crystal & space group & functional & result \\
\hline
Tl6WO12 & R-3, no. 148 & r2SCAN+rVV10 & mass density 10.36 g cm⁻³; E_compound − E_competing phases -14 meV per atom; E_coh 4.12 eV per atom \\
ZrTa5C6 & C2/m & r²SCAN & mass density 12.99 g cm⁻³; E_compound − E_competing phases 1 meV per atom; E_coh 8.35 eV per atom; electronic density of states at the Fermi level N(E_F) 0.30 per eV per atom \\
V2RhC & P63/mmc & r²SCAN & mass density 7.92 g cm⁻³; E_compound − E_competing phases 14 meV per atom; E_coh 6.15 eV per atom; electronic density of states at the Fermi level N(E_F) 0.77 per eV per atom \\
PbTi2O6 & P-31m, no. 162 & r²SCAN & mass density 6.45 g cm⁻³; E_compound − E_competing phases 19 meV per atom; E_coh 5.77 eV per atom \\
Ba4InTaO8 & Cmmm, no. 65 & r²SCAN & mass density 6.97 g cm⁻³; E_compound − E_competing phases -33 meV per atom; E_coh 5.89 eV per atom \\
Ti3CN2 & Immm, no. 71 & r²SCAN & mass density 5.25 g cm⁻³; E_compound − E_competing phases -1 meV per atom; E_coh 6.86 eV per atom; electronic density of states at the Fermi level N(E_F) 0.36 per eV per atom \\
Sr2IrO5 & Pnma, no. 62 & r²SCAN & mass density 6.87 g cm⁻³; E_compound − E_competing phases 2 meV per atom; E_coh 5.18 eV per atom \\
Y3ZnS2 & Cmcm, no. 63 & r²SCAN & mass density 5.00 g cm⁻³; E_compound − E_competing phases 10 meV per atom; E_coh 4.93 eV per atom; electronic density of states at the Fermi level N(E_F) 0.54 per eV per atom \\
chalcopyrite BeSnAs2 & I-42d & r²SCAN & mass density 5.18 g cm⁻³; E_compound − E_competing phases -73 meV per atom; E_coh 3.45 eV per atom \\
MgMnTe2 & I-42d, no. 122 & r²SCAN & mass density 4.25 g cm⁻³; E_compound − E_competing phases 12 meV per atom; E_coh 3.19 eV per atom \\
Cu2GeTeSe2 & Imm2 & r²SCAN & mass density 5.79 g cm⁻³; E_compound − E_competing phases 11 meV per atom; E_coh 3.40 eV per atom; electronic density of states at the Fermi level N(E_F) 0.03 per eV per atom \\
Mo2O3 & R-3c & r2SCAN+U & mass density 6.62 g cm⁻³; E_compound − E_competing phases -79 meV per atom \\
Ti5Tc3 & P4/mmm & r²SCAN & mass density 7.09 g cm⁻³; E_compound − E_competing phases 3 meV per atom; E_coh 5.71 eV per atom; electronic density of states at the Fermi level N(E_F) 0.68 per eV per atom \\
Ho6ScSe8 & Fm-3m, no. 225 & r²SCAN & mass density 7.60 g cm⁻³; E_compound − E_competing phases 6 meV per atom; electronic density of states at the Fermi level N(E_F) 0.37 per eV per atom \\
YAl3C3 & P63/mmc, no. 194 & r²SCAN & mass density 3.91 g cm⁻³; E_compound − E_competing phases -79 meV per atom; E_coh 5.82 eV per atom \\
Zn4Se3S & P-43m & r2SCAN+rVV10 & mass density 5.09 g cm⁻³; E_compound − E_competing phases 7 meV per atom; E_coh 3.10 eV per atom \\